First-principles data

| Compound | Symmetry | Functional | Remark | Result |
|---|---|---|---|---|
| trigonal HfV2S2Se4 | No. 156 | rVV10 | - | elastic constant C13 19.34 GPa; elastic constant C33 43.27 GPa; elastic constant C44 13.74 GPa; largest spin moment on one atom 1.179 μB; Poisson's ratio (Hill average) 0.270 |
| tetragonal IrCuZnAl | No. 119 | hybrid DFT (HSE06) | - | elastic constant C13 176.1 GPa; elastic constant C33 191.1 GPa; elastic constant C44 96.64 GPa; Poisson's ratio (Hill average) 0.390; longitudinal speed of sound in a polycrystal 4.539 km/s; transverse speed of sound in a polycrystal 1.930 km/s |
| tetragonal Ca2LaCu | No. 99 | DFT (PBEsol) | - | elastic constant C13 18.67 GPa; elastic constant C33 36.69 GPa; elastic constant C44 16.93 GPa; Drude plasma energy (mean over directions) 2.839 eV; Drude plasma energy (in the basal plane) 2.858 eV; Drude plasma energy (along c) 2.801 eV |
| rhombohedral Al4P3N | No. 160 | DFT (PBEsol) | - | elastic constant C13 56.97 GPa; elastic constant C33 212.6 GPa; elastic constant C44 40.59 GPa; Poisson's ratio (Hill average) 0.303; Vickers hardness (empirical estimate) 6.665 GPa; longitudinal speed of sound in a polycrystal 7.893 km/s |
| rhombohedral CaMgSe2 | No. 166 | DFT (PBEsol) | - | elastic constant C13 36.13 GPa; elastic constant C33 102.8 GPa; elastic constant C44 39.22 GPa; Poisson's ratio (Hill average) 0.243; longitudinal speed of sound in a polycrystal 5.108 km/s; transverse speed of sound in a polycrystal 2.977 km/s |
| trigonal ScAlWO6 | No. 163 | DFT (PBEsol) | - | elastic constant C13 118.9 GPa; elastic constant C33 279.0 GPa; elastic constant C44 112.6 GPa; Poisson's ratio (Hill average) 0.274; longitudinal speed of sound in a polycrystal 7.414 km/s; transverse speed of sound in a polycrystal 4.135 km/s |
| tetragonal BeZnS2 | No. 115 | DFT (PBEsol) | - | elastic constant C13 67.85 GPa; elastic constant C33 133.7 GPa; elastic constant C44 61.06 GPa; Poisson's ratio (Hill average) 0.275; longitudinal speed of sound in a polycrystal 6.573 km/s; transverse speed of sound in a polycrystal 3.663 km/s |
| rhombohedral Hf2IrCo3 | No. 166 | DFT (PBEsol) | doubtful: it relaxed to a cell whose proportions differ from the given one's by over 8% | elastic constant C13 154.3 GPa; elastic constant C33 383.8 GPa; elastic constant C44 110.7 GPa; largest spin moment on one atom 0.124 μB; Poisson's ratio (Hill average) 0.292; longitudinal speed of sound in a polycrystal 5.125 km/s |